Calculated properties

DFT (PBEsol) run on tetragonal Au4Ti (I4/m, no. 87), Hf_Au center, 6.25% Hf finished: density of states within about 0.4 eV of the Fermi energy = 0.703 states/eV per atom
vdW-DF2 run on Mg2MnRh3 (P4/mmm), neutral Mn-on-Rh antisite (8-fold site), 24-atom cell finished: density of states within about 0.4 eV of the Fermi energy = 0.726 states/eV per atom, spin polarisation near the Fermi level = -5.53 %, total spin moment m_s of the cell = 3.977 Bohr magnetons, highest spin magnetic moment among all atomic sites = 3.344 Bohr magnetons
r2SCAN+rVV10 run on orthorhombic Al8CuPtRh2 (C222, no. 21), Pd_Cu center, 1 in 4 finished: density of states within about 0.4 eV of the Fermi energy = 0.373 states/eV per atom
MGGAC run on tetragonal Al12Sr (I4/mmm, no. 139), V_Al^× center (site 3 of 3), 52-atom cell finished: density of states within about 0.4 eV of the Fermi energy = 0.371 states/eV per atom